Simulation summary

Calculations on BaSnN2 (P4/nmm) with r2SCAN meta-GGA yield a volume per atom of 17.9 Å³ per atom.
Calculations on YGaMoO₆ (P2₁/c) with r2SCAN meta-GGA yield a volume per atom of 11.4 Å³ per atom.
With r2SCAN+rVV10, we obtain for FrMoO3F (P4bm) a volume per atom of 17.0 Å³ per atom.
With r2SCAN+rVV10, we obtain for BeGeW₂Te₆ (P1̄) a volume per atom of 27.2 Å³ per atom.
Calculations on AuGaHfO₃ (C2/c) with r2SCAN meta-GGA yield a volume per atom of 13.4 Å³ per atom.
Calculations on YSc₂Fe₄Ni₂Si₆ (I4/mmm) with r2SCAN meta-GGA yield a volume per atom of 14.6 Å³ per atom.
Calculations on NaCu2ScF8 (C2/m) with r2SCAN+U yield a volume per atom of 12.5 Å³ per atom.
Calculations on SbBrCl₆ (C2/m) with optB86b-vdW yield a volume per atom of 29.5 Å³ per atom.